Calculated properties

Hf2Sn2S7Se [Pm], neutral sulfur-site vacancy (site 7 of 7), 24-atom supercell | r²SCAN+D3(BJ) (remark: doubtful) | net spin moment of the cell: 0.222 μB | largest spin moment on one atom: 0.038 μB
Mg2GeO4 [I4_1/amd], nickel dopant on a magnesium site, substituted fraction x = 1/8 | MS-B86bl | net spin moment of the cell: 2 μB | largest spin moment on one atom: 1.633 μB | median energy of the optical transitions: 11.09 eV
In2Te5 [C2/m], neutral tellurium-site vacancy (next to 4 Te), 35-atom supercell | rVV10 (remark: doubtful) | net spin moment of the cell: 0.301 μB | largest spin moment on one atom: 0.036 μB
BaSrTe2 [R3m], neutral Te vacancy (site 2 of 2), 28-atom cell | GGA-PBEsol (remark: doubtful: the moment doesn't fit the electron count, so bands are partly filled on this k-mesh) | net spin moment of the cell: 0.750 μB | largest spin moment on one atom: 0.023 μB
Ca3MoO6 [R-3], tantalum dopant on a molybdenum site (site 2 of 2), substituted fraction x = 1/4 | GGA-PBEsol | net spin moment of the cell: 1 μB | largest spin moment on one atom: 0.095 μB
Ga3Al3PAs5 [Pm], neutral Ga vacancy (next to 3 As and 1 P), 24-atom cell | PBEsol+D3 (remark: doubtful) | net spin moment of the cell: 0.076 μB | largest spin moment on one atom: 0.041 μB
calcium titanate-type MgAl2O4, molybdenum dopant on an aluminum site, substituted fraction x = 1/12 | r²SCAN | net spin moment of the cell: 3 μB | largest spin moment on one atom: 1.836 μB
InGa5Al2As8 [R3m], lead dopant on an aluminum site (site 1 of 2), substituted fraction x = 1/6 | mBEEF (remark: doubtful) | net spin moment of the cell: 0.375 μB | largest spin moment on one atom: 0.046 μB
Sr6GeO8 [Fm-3m], indium dopant on a strontium site, In doping level: 8.33% | r²SCAN+D3(BJ)-ATM (remark: doubtful) | net spin moment of the cell: 0.111 μB | largest spin moment on one atom: 0.027 μB
PdIn [Pm-3m], Fe substituting for Pd, 12.5% Fe | mTASK (remark: doubtful) | net spin moment of the cell: 2.579 μB
LiRaFeF6 [P312], neutral interstitial radium, 27-atom supercell | GGA-PBEsol | net spin moment of the cell: 13 μB | largest spin moment on one atom: 3.681 μB
LiAg2BiCl6 [R3], neutral Ag vacancy (site 2 of 2), 30-atom cell | GGA-PBEsol (remark: doubtful) | net spin moment of the cell: 0.332 μB | largest spin moment on one atom: 0.048 μB